DFT results

TiHfNbN3 [P3m1], on the lattice of TiTaNbN3
functional: SCAN
density of states within about 0.2 eV of the Fermi level: 0.369 states/eV per atom

orthorhombic TiSi [Cmmm, no. 65], ε$_{biax}$ = -1.5% in the (001) plane
functional: DFT-PBEsol
density of states within about 0.2 eV of the Fermi level: 0.519 states/eV per atom
energy relative to the unstrained cell: 4.601 meV/atom
mean in-plane stress, positive in tension: -3.591 GPa

orthorhombic PtAgCuIn [Pmmm, no. 47]
functional: WC
density of states within about 0.2 eV of the Fermi level: 0.396 states/eV per atom
mean Fermi velocity: 7.102 10⁵ m/s

NbTaAl6 [C2/m]
functional: r2SCAN+rVV10
density of states within about 0.2 eV of the Fermi level: 0.122 states/eV per atom

orthorhombic SnTe [Cmcm, no. 63], -0.5% axial strain in the [100] direction
functional: rev-vdW-DF2
remark: doubtful
density of states within about 0.2 eV of the Fermi level: 0.029 states/eV per atom

trigonal ZrCrN$_2$ [P$\bar{3}$m1, no. 164]
functional: WC
remark: not the ground state
density of states within about 0.2 eV of the Fermi level: 0.342 states/eV per atom
mean Fermi velocity: 3.408 10⁵ m/s
spin polarisation near the Fermi level: 46.58 %
largest spin moment on one atom: 2.260 μB

MgNi4PbSi2 [P-6m2]
functional: DFT-PBE
density of states within about 0.2 eV of the Fermi level: 0.295 states/eV per atom

trigonal In$_2$B$_2$N$_3$P [P3m1, no. 156]
functional: PBE+D3(BJ)
density of states within about 0.2 eV of the Fermi level: 0.278 states/eV per atom

A15 Mo$_3$Pt [Pm$\bar{3}$n, no. 223], -2.4% axial strain in the [111] direction
functional: TPSS
density of states within about 0.2 eV of the Fermi level: 0.965 states/eV per atom

trigonal TiSnTaS$_6$ [P3m1, no. 156]
functional: PBE+D3(BJ)
density of states within about 0.2 eV of the Fermi level: 0.272 states/eV per atom

monoclinic NiCuAl$_2$ [P2/m, no. 10], ε$_{biax}$ = -0.5% in the (001) plane
functional: DFT-PBE
density of states within about 0.2 eV of the Fermi level: 0.356 states/eV per atom
mean Fermi velocity: 6.760 10⁵ m/s

hexagonal Co$_2$Pt$_2$PbGe [P$\bar{6}$m2, no. 187]
functional: DFT-PBE
density of states within about 0.2 eV of the Fermi level: 0.762 states/eV per atom
spin polarisation near the Fermi level: -44.85 %
largest spin moment on one atom: 1.485 μB

δ-WN [P$\bar{6}$m2, no. 187]
functional: DFT (LDA)
density of states within about 0.2 eV of the Fermi level: 0.490 states/eV per atom
mean Fermi velocity: 7.324 10⁵ m/s

Cr2HF [P-4m2], at 6 GPa
functional: DFT (r2SCAN)
remark: not the ground state
density of states within about 0.2 eV of the Fermi level: 0.657 states/eV per atom
spin polarisation near the Fermi level: 55.31 %
largest spin moment on one atom: 2.686 μB

hexagonal WSbI [P$\bar{6}$m2, no. 187]
functional: DFT (LDA)
density of states within about 0.2 eV of the Fermi level: 0.933 states/eV per atom

orthorhombic ZrAlB$_4$ [Pmmm, no. 47], ε$_{biax}$ = +2% in the (001) plane
functional: DFT-PBE
density of states within about 0.2 eV of the Fermi level: 0.191 states/eV per atom
energy relative to the unstrained cell: 10.37 meV/atom
mean in-plane stress, positive in tension: 8.622 GPa